Simulation summary

Al2W5 (#166) | OFR2 | N(E) within ~0.2 eV of E_F 0.753 states/eV per atom
Y3Ir (#63), at 8 GPa | TM | N(E) within ~0.2 eV of E_F 1.038 states/eV per atom
Heusler AuAgZn2 | MS2 | N(E) within ~0.2 eV of E_F 0.238 states/eV per atom | Fermi velocity averaged over the Fermi surface 14.31 10⁵ m/s
MnFe3Pd3Ni (#25), at 4 GPa | DFT (r2SCAN) | N(E) within ~0.2 eV of E_F 0.587 states/eV per atom | spin polarisation near the Fermi level -54.74 % | maximum local spin moment 3.857 μB
1T-moly disulfide, at 2 GPa | WC | N(E) within ~0.2 eV of E_F 0.448 states/eV per atom | Fermi velocity averaged over the Fermi surface 3.871 10⁵ m/s
WCo3 (#187) | hybrid DFT (HSE06) (remark: doubtful: the run may have ended in a false, metastable or unconverged electronic or spin state) | N(E) within ~0.2 eV of E_F 0.603 states/eV per atom | spin polarisation near the Fermi level -52.59 %
Nb3VC3 (#160) | DFT (PBEsol) | N(E) within ~0.2 eV of E_F 0.469 states/eV per atom
LaPt2Zn2 (#123) | hybrid DFT (HSE06) | N(E) within ~0.2 eV of E_F 0.374 states/eV per atom
NbAu2 (#191), +3% biaxial strain in the (0001) plane, other dimensions held | WC | N(E) within ~0.2 eV of E_F 0.343 states/eV per atom
CaAuP (P-6m2) | hybrid DFT (HSE06) | N(E) within ~0.2 eV of E_F 0.151 states/eV per atom
Nb3Ag (#223) | optB88-vdW | N(E) within ~0.2 eV of E_F 1.459 states/eV per atom | modulus of rigidity (Hill average) 50.74 GPa | isotropic Young's modulus in the Voigt–Reuss–Hill (VRH) scheme 138.4 GPa | C11 303.2 GPa | C12 101.5 GPa | C44 30.81 GPa
A15 V3Ni, -2% uniaxial strain along [111] | SG4 | N(E) within ~0.2 eV of E_F 1.462 states/eV per atom | strain energy per atom 3.570 meV/atom | applied uniaxial stress (σ > 0 for tension) -4.548 GPa
VIr2 (Cmcm) | DFT-LDA | N(E) within ~0.2 eV of E_F 0.965 states/eV per atom
NpOSe (#129), +0.8% uniaxial strain along [100] | DFT (PBEsol) (remark: doubtful) | N(E) within ~0.2 eV of E_F 2.018 states/eV per atom | spin polarisation near the Fermi level 99.68 %
Zr2CoAs2 (#194) | optB88-vdW+SOC | N(E) within ~0.2 eV of E_F 0.558 states/eV per atom | maximum local spin moment 0.479 μB | magnitude of the largest atomic orbital magnetic moment 0.012 μB
ScTaPt4Ga2 (P-6m2), at 3 GPa | hybrid DFT (HSE06) | N(E) within ~0.2 eV of E_F 0.342 states/eV per atom